First-principles data

La2Pd6B (P-3m1) was studied in DFT (r2SCAN), where its nearest neighbours (Pd–B) equals 2.17 Å and its nearest neighbours (La–Pd) equals 2.94 Å.

Within r²SCAN+rVV10, VNiTe<sub>2</sub> (Cmce, no. 64) is found to have a nearest neighbours (Ni–Te) of 2.49 Å and a nearest neighbours (Ni–V) of 2.59 Å.

Within DFT (r2SCAN), Fe<sub>17</sub>Ce<sub>2</sub>C<sub>3</sub> (R-3m, no. 166) is found to have a nearest neighbours (Fe–C) of 1.91 Å, a nearest neighbours (Fe–Fe) of 2.41 Å and a nearest neighbours (Ce–C) of 2.54 Å.

CuSbAsTe (R-3m, no. 166) was studied in r²SCAN+rVV10, where its nearest neighbours (Cu–Te) equals 2.56 Å and its nearest neighbours (Sb–As) equals 2.69 Å.

CoEuGeN (P4/nmm, no. 129) was studied in DFT (r2SCAN), where its nearest neighbours (Ge–N) equals 1.87 Å, its nearest neighbours (Co–Ge) equals 2.29 Å and its nearest neighbours (Eu–N) equals 2.38 Å.

Within r²SCAN+rVV10, HgAg<sub>2</sub>Cl<sub>4</sub> (I-4, no. 82) is found to have a nearest neighbours (Hg–Cl) of 2.54 Å and a nearest neighbours (Ag–Cl) of 2.60 Å.

cubic antiperovskite Ba<sub>3</sub>AsN was studied in r²SCAN+rVV10, where its nearest neighbours (Ba–N) equals 2.69 Å and its nearest neighbours (Ba–As) equals 3.81 Å.

Within r²SCAN+rVV10, RbMgInP2 (C2/m) is found to have a nearest neighbours (Mg–P) of 2.54 Å, a nearest neighbours (In–P) of 2.55 Å and a nearest neighbours (Rb–P) of 3.38 Å.

Within DFT (r2SCAN), GaCu<sub>2</sub>Pt<sub>3</sub> (Cmmm, no. 65) is found to have a nearest neighbours (Pt–Ga) of 2.59 Å and a nearest neighbours (Pt–Cu) of 2.61 Å.

Within DFT (r2SCAN), Mg<sub>2</sub>Sc (C2/m, no. 12) is found to have a nearest neighbours (Mg–Mg) of 3.17 Å and a nearest neighbours (Sc–Sc) of 3.18 Å.

Within DFT (r2SCAN), Li2Zr2Ir2SnGe (P-4m2) is found to have a nearest neighbours (Li–Ge) of 2.70 Å, a nearest neighbours (Li–Zr) of 2.70 Å, a nearest neighbours (Zr–Ir) of 2.72 Å and a nearest neighbours (Ir–Sn) of 2.78 Å.

Within DFT (r2SCAN), Fe<sub>4</sub>Ge (I4/m, no. 87) is found to have a nearest neighbours (Fe–Fe) of 2.48 Å and a nearest neighbours (Fe–Ge) of 2.55 Å.